DFT results

DFT (PBEsol) predicts that Ag2Al (#15) has a mean distance from the Al site to its 12 nearest neighbours of 2.833 Å.